Simulation summary

MnCO3 [Pnma, orthorhombic] was studied in DFT-HSE06, where its computed direct gap E_g^dir equals 5.41 eV.

Within DFT-HSE06, Ag2HgGeTe3Se [Cm, monoclinic] is found to have a computed direct gap E_g^dir of 0.52 eV, a computed energy gap including spin-orbit interaction of 0.36 eV and a computed lowest direct bandgap including spin-orbit interaction of 0.36 eV.

Within DFT-HSE06, In2NbCl6 [P21/c] is found to have a computed direct gap E_g^dir of 1.62 eV.

švenekite (CaH4As2O8) was studied in DFT-HSE06, where its computed direct gap E_g^dir equals 6.15 eV and its computed energy gap including spin-orbit interaction equals 6.09 eV.

Within DFT-r2SCAN, SrCaMo2O8 [I-4m2] is found to have a computed direct gap E_g^dir of 4.28 eV.

Tb2GeNbN5 [Cmc21, orthorhombic] was studied in DFT-HSE06 (remark: 4f levels left out), where its computed direct gap E_g^dir equals 1.32 eV.

Within DFT-HSE06, CaHfO3 [Cmcm] is found to have a computed direct gap E_g^dir of 5.66 eV, a computed energy gap including spin-orbit interaction of 5.61 eV and a computed lowest direct bandgap including spin-orbit interaction of 5.61 eV.

Within DFT-HSE06, Tl2RuBrCl5 [Fmm2, orthorhombic] is found to have a computed direct gap E_g^dir of 1.49 eV.

C12H12O4 [C2/m] was studied in DFT-HSE06, where its computed direct gap E_g^dir equals 6.11 eV and its computed energy gap including spin-orbit interaction equals 6.03 eV.

GdOBr [P4/nmm, tetragonal] was studied in DFT-HSE06, where its computed direct gap E_g^dir equals 5.56 eV.

Cs2Cu3PuCl12 [C2/m, monoclinic] was studied in r²SCAN+U+rVV10, where its computed direct gap E_g^dir equals 1.01 eV and its computed energy gap including spin-orbit interaction equals 0.51 eV.

Ni2W(CN)8 [I4/mcm] was studied in DFT-HSE06, where its computed direct gap E_g^dir equals 2.53 eV, its computed energy gap including spin-orbit interaction equals 2.52 eV and its computed lowest direct bandgap including spin-orbit interaction equals 2.52 eV.